Calculated properties

At the HSE06 level, Al2 Ge1 O5 in No. 63 shows a lattice constant a of 3.572 Å, a lattice constant b of 9.336 Å, a lattice constant c of 9.430 Å, a density of 4.364 g/cm³, a mean distance to the nearest neighbour of 1.824 Å and a shortest distance between two atoms of 1.784 Å. According to r2SCAN, Hf1 Rh6 Sn1 in No. 123 has a lattice constant a of 3.925 Å and a lattice constant c of 7.829 Å.